the iridium vanadium oxide Ir3VO6 (#146) was studied in PBEsol, where its energy of formation equals -0.85 eV per atom.

Within LDA, the silver palladium lead oxide Ag2PdPbO4 (#119) (remark: doubtful: it includes the strain energy of another functional's geometry) is found to have an energy of formation of -0.53 eV per atom.

B2NSb (#35) was studied in PBE+D3 (remark: doubtful: it includes the strain energy of another functional's geometry), where its energy of formation equals 0.61 eV per atom.

Within PBE+U, HgV2P4O14 (#2) is found to have an energy of formation of -2.53 eV per atom.